DFT results

| Compound | Symmetry | System | Functional | Remark | Result |
|---|---|---|---|---|---|
| monoclinic HfO2 | - | Ti_Hf-v_O pair, on the O site with 3 Hf neighbours at a mean 2.08 Å, net spin 0 μB at charge +2 and 1 μB at charge +1 | hybrid DFT (HSE06) | such values missed their lab check | emission width at 0 K (electron capture at charge +2) 0.57 eV |
| alpha-Al2O3 | R-3c | Ga on Al's site next to a vacancy of O, net spin 0 μB at charge 0 and 1 μB at charge -1 | DD-r2SCAN | such values missed their lab check | emission width at 0 K (hole capture at charge -1) 0.70 eV |
| 2H-AlN | - | Ca_Al-H_i pair, net spin 1 μB at charge -1 and 0 μB at charge -2 | hybrid DFT (HSE06) | one charge is never the lowest (negative U); the pair isn't bound at some charges; such values missed their lab check | emission width at 0 K (electron capture at charge -1) 0.73 eV; emission width at 0 K (hole capture at charge -2) 0.60 eV |
| beta-Ga2O3 | C2/m | Co_Ga, on the Ga site with 6 O neighbours at a mean 2.00 Å, net spin 2 μB at charge 0 and 3 μB at charge -1, in a metastable form at charge 0 | DD-r2SCAN | a lower electronic state was found; such values missed their lab check | emission width at 0 K (electron capture at charge 0) 0.64 eV |